First-principles data

AlAg2NaCl6 (R3, no. 146)
functional: DFT-HSE06
ΔH_f: -1.28 eV/atom